[r2SCAN+rVV10] hydroxylated hexagonal La2O3(0001), with 10.0 OH per nm², surface O atom (bonded to H and 2 La, and to Hf of the adsorbate; donating an H bond to O; 0.1 Å above the adsorbate-free surface's top heavy atom) beside the adsorbed product of the step O-H* + Hf(NEtMe)4 → O-Hf(NEtMe)3* + HNEtMe, coverage 0.83 per nm² (remark: one of several forms of this termination; the surface is metastable, as it has a lower form; the product may have lower forms): oxygen–hydrogen bond length = 0.97 Å, min. O-La bond distance = 2.54 Å, largest bonded O–La distance = 2.70 Å, O–Hf bond length to the adsorbate = 2.19 Å, H···O hydrogen-bond length (as donor) = 2.19 Å
[r2SCAN+rVV10] dried amorphous SiO2 substrate with exposed, strained silicon sites and 1.4 × 10¹⁴ free OH groups per cm², surface O atom (bonded to H and Si, and to Al of the adsorbate; level with the adsorbate-free surface's top heavy atom) beside intact adsorbed AlEt3, at a coverage of 0.69/nm² (remark: one small patch, and a learned potential made the glass; the surface is metastable, as it has a lower form; at best metastable, as a reacted form is lower): oxygen–hydrogen bond length = 0.97 Å, oxygen–silicon bond length = 1.67 Å, O–Al bond length to the adsorbate = 2.05 Å